DFT results

rev-vdW-DF2 gives the band of the bend of SiH bonded to Ge and two Si (2 modes per cell) at the reacting site after the step SiH4(g) → SiH3* + H* (at the two atoms of one dimer (bare Si and bare Ge)) on H/Si(001)-(2×1) (fully covered apart from the reacting sites) (2.4 nm² cell) (remark: not checked against measurements; the product may have lower forms) an infrared intensity I<sub>⊥</sub> (per cell, field perpendicular to the surface plane) of 0.5 km/mol.

PBEsol gives the band of the O-H stretch of hydrogen-bonded OH bonded to Hf and Si (one mode per cell) at the reacting site before the step O-HfCl3* + H2S → O-HfCl2(SH)* + HCl (earlier: HfCl4 binds at O-H and loses Cl as HCl) on hydroxylated α-cristobalite SiO<sub>2</sub>(101) (single silanols, 4.9 OH/nm²) (1.6 nm² cell) (remark: not checked against measurements) an infrared intensity I<sub>⊥</sub> (per cell, field perpendicular to the surface plane) of 4.0 km/mol.

r²SCAN+rVV10 predicts that the band of the antisymmetric C-H stretch of CH3 bonded to Si (4 modes per cell) at the reacting site after the step N-H* + SiMe2(NMe2)2 → N-SiMe2(NMe2)* + HNMe2 on β-Si3N4(0001) with 6.0 NH2 and 6.0 NH per nm² (1.5 nm² cell) (remark: not checked against measurements; the product may have lower forms) has an infrared intensity I<sub>⊥</sub> (per cell, field perpendicular to the surface plane) of 19 km/mol.